DFT (r2SCAN) run on Mo substituting for Al at the Σ5 (210)[001] symmetric tilt grain boundary in RuAl with the CsCl structure, most favorable segregation site, 1 solute per 1.19 nm² finished: shortest Mo-Ru distance from the solute = 2.55 Å, shortest Mo-Al distance from the solute = 2.86 Å, Bader charge of the Mo solute = 0.84 e, Voronoi volume of the Mo solute = 14.4 Å³